formula & space group & theory & remark & result \\
\hline
orthorhombic Mn2B & - & r2SCAN meta-GGA & - & elastic constant (C11) 509 GPa; elastic constant (C12) 106 GPa; elastic constant (C13) 82.8 GPa; elastic constant (C22) 450 GPa; elastic constant (C23) 104 GPa; elastic constant (C33) 452 GPa \\
CsSiF5 & Imm2 & r2SCAN meta-GGA & - & field gradient Vzz (Cs) -4.50 ×10²¹ V/m²; field gradient's asymmetry (Cs) 0.52; quadrupole coupling size (Cs) 0.373 MHz; highest NQR line (Cs) 0.078 MHz; field gradient Vzz (Si) 2.11 ×10²¹ V/m²; field gradient's asymmetry (Si) 0.88 \\
YRhGe & Cmcm & r2SCAN meta-GGA & - & electrons per atom (filled shells, Ge 4p) 2.9; band centre from the Fermi level (filled shells, Ge 4p) -3.20 eV \\
PtPS & Pbcn & r²SCAN+rVV10 & - & field gradient Vzz (P) -7.55 ×10²¹ V/m²; field gradient's asymmetry (P) 0.99; field gradient Vzz (S) -12.5 ×10²¹ V/m²; field gradient's asymmetry (S) 1; quadrupole coupling size (S) 21.0 MHz; highest NQR line (S) 12.1 MHz \\
Cu2ZnAlSe4 & I-42m & r2SCAN meta-GGA & - & electrons per atom (filled shells, Cu 3d) 9.7; band centre from the Fermi level (filled shells, Cu 3d) -1.96 eV; electrons per atom (filled shells, Zn 3d) 10; band centre from the Fermi level (filled shells, Zn 3d) -6.90 eV; electrons per atom (filled shells, Al 3p) 1.7; electrons per atom (filled shells, Se 4p) 4.8 \\
TiWP2 & P-3m1 & r2SCAN meta-GGA & - & electrons per atom (filled shells, Ti 3d) 3.1; band centre from the Fermi level (filled shells, Ti 3d) -2.23 eV; electrons per atom (filled shells, W 5d) 5.2; band centre from the Fermi level (filled shells, W 5d) -3.43 eV; electrons per atom (filled shells, P 3p) 3.6; band centre from the Fermi level (filled shells, P 3p) -4.37 eV \\
ZrAgIn & P6_3/mmc & r2SCAN meta-GGA & - & interband ε2 (0.5 eV) 12; interband ε2 (0.75 eV) 23; interband ε2 (1 eV) 21; interband ε2 (1.25 eV) 21; interband ε2 (1.5 eV) 27; interband ε2 (2 eV) 15 \\
Pd4Cu3As2 & P-3m1 & r2SCAN meta-GGA & - & reflectance (450 nm) 47 %; reflectance (550 nm) 51 %; reflectance (633 nm) 51 %; reflectance (650 nm) 53 % \\
PrPtSi & I4_1md & r2SCAN meta-GGA & - & interband ε2 (0.5 eV) 58; interband ε2 (0.75 eV) 51; interband ε2 (1 eV) 39; interband ε2 (1.25 eV) 23; interband ε2 (1.5 eV) 20; interband ε2 (2 eV) 13 \\
YPt4CuGa2 & R-3m & r2SCAN meta-GGA & metallic, and in good metals electrons carry most of the heat & bulk over shear modulus 3.39; longitudinal sound speed 3.92 km/s; transverse sound speed 1.80 km/s; mean sound speed 2.03 km/s; Debye temperature 237 K; minimum lattice thermal conductivity 0.64 W/(m K) \\
Hf4CN & Imma & r2SCAN meta-GGA & - & unscreened plasma energy of free electrons 3.11 eV; least unscreened plasma energy over polarisations 3.03 eV; lowest plasmon 17.97 eV; sunlight absorbed by an opaque piece 46 %; daylight through a 10 nm film 28 %; width of hyperbolic range 0.00 eV \\
La4Ir2Te & R-3m & r²SCAN+rVV10 & - & mean interband ε2 from 800 to 2500 nm 30 \\